[MACE-MPA-0 (machine-learned potential)] Zr3SiSe [Cmcm]: bulk modulus = 112 GPa
[r2SCAN] ramsdellite titanium(IV) oxide [Pnma], under biaxial strain of +1.2% in the (100) plane: energy relative to the unstrained cell = 2.467 meV/atom, mean in-plane stress, positive in tension = 2.861 GPa